First-principles data

Q: What does DFT (r2SCAN) give for the (110) surface plane of Be$_2$BPN$_4$ [Pc] (remark: may be polar)?
A: The E$_{surf}$ is 2.50 J m-2.

Q: What does DFT (PBEsol) give for the (130) surface of β-WB [Cmcm]?
A: The E$_{surf}$ is 2.82 J m-2.